Calculated properties

MgIrCuGa in F-43m
functional: SG4
ΔHf: -0.3 eV atom⁻¹

HfZrMoTe6 in P3m1
functional: DFT (r2SCAN)
remark: doubtful: it includes the strain energy of another functional's geometry
ΔHf: -0.7 eV atom⁻¹

SrAgNiZn in R3m
functional: DFT (PBEsol)
ΔHf: -0.1 eV atom⁻¹

InAlSn2 in P4/mmm
functional: PET-MAD-S 1.6 (machine-learned potential)
ΔHf: 0.2 eV atom⁻¹

Ag2CuSbSe4 in I-4
functional: hybrid DFT (HSE06)
ΔHf: -0.2 eV atom⁻¹

Ge7C3 in Imm2
functional: hybrid DFT (HSE06)
ΔHf: 0.6 eV atom⁻¹

Y3ScC2Te2 in P3m1
functional: TPSS
remark: doubtful: it includes the strain energy of another functional's geometry
ΔHf: -1.0 eV atom⁻¹

MnPt in Pmma
functional: DFT (PBEsol)
remark: not the ground state
ΔHf: -0.2 eV atom⁻¹

Sr3Cu2O5 in Immm
functional: hybrid DFT (HSE06)
ΔHf: -1.9 eV atom⁻¹

SrPbCu2O2Se2 in P3m1
functional: r2SCAN+rVV10
ΔHf: -1.1 eV atom⁻¹

Pb3Si2C3 in Fmm2
functional: r2SCAN+rVV10
remark: doubtful: it includes the strain energy of another functional's geometry
ΔHf: 0.7 eV atom⁻¹

Pb3CGe2 in I-4m2
functional: r2SCAN+rVV10+SOC
ΔHf: 0.8 eV atom⁻¹

WIn2PO8 in Cmmm
functional: TPSS
remark: doubtful: it includes the strain energy of another functional's geometry
ΔHf: -1.7 eV atom⁻¹

Ti2Mo in I4/mmm
functional: OFR2
ΔHf: 0.0 eV atom⁻¹

YNiSb in F-43m
functional: DFT (PBEsol)
ΔHf: -0.9 eV atom⁻¹

TiZr2S2Se4 in C2/m
functional: DFT (r2SCAN)
remark: doubtful: it includes the strain energy of another functional's geometry
ΔHf: -1.6 eV atom⁻¹

CsAgPo in P4/nmm
functional: PET-MAD-S 1.6 (machine-learned potential)
ΔHf: -0.6 eV atom⁻¹

VSiW in I4mm
functional: RPA@r2SCAN
ΔHf: -0.2 eV atom⁻¹

ScNaSSe in R3m
functional: DFT (PBEsol)
ΔHf: -1.6 eV atom⁻¹

V4Rh in C2/m
functional: BEEF-vdW
ΔHf: -0.2 eV atom⁻¹

Ag2CdZrTe4 in I-42m
functional: DFT (PBEsol)
ΔHf: -0.3 eV atom⁻¹

ordered Zn0.25Hg0.75Te in P-43m
functional: DFT-LDA
ΔHf: -0.2 eV atom⁻¹

FeSi-type ReSi
functional: DFT (r2SCAN)
ΔHf: -0.3 eV atom⁻¹
measured: formation enthalpy = -52.718 kJ/mol

SrZnO2 in Cmcm
functional: BLYP
ΔHf: -2.4 eV atom⁻¹

Zn2Ga2Sn in P-3m1
functional: hybrid DFT (HSE06)
remark: doubtful: it relaxed to a cell whose proportions differ from the given one's by over 8%
ΔHf: 0.1 eV atom⁻¹

LuHOSe in P21/m
functional: DFT-LDA
remark: doubtful: it includes the strain energy of another functional's geometry
ΔHf: -2.1 eV atom⁻¹

Hg4At3Br5 in Cm
functional: r2SCAN+D3(BJ)
ΔHf: -0.6 eV atom⁻¹

ordered InP0.2Sb0.8 in I-4
functional: DFT (PBEsol)
ΔHf: -0.1 eV atom⁻¹

BaAl2Se4 in I4/m
functional: DFT (PBEsol)
ΔHf: -1.2 eV atom⁻¹

MgAg6Al in P-6m2
functional: MS0
remark: doubtful: it includes the strain energy of another functional's geometry
ΔHf: -0.2 eV atom⁻¹

TiSn3S6Se2 in R-3m
functional: BLYP
remark: doubtful: it includes the strain energy of another functional's geometry
ΔHf: -0.5 eV atom⁻¹

NaSrAlH6 in F-43m
functional: DFT-LDA
remark: doubtful: it includes the strain energy of another functional's geometry
ΔHf: -0.4 eV atom⁻¹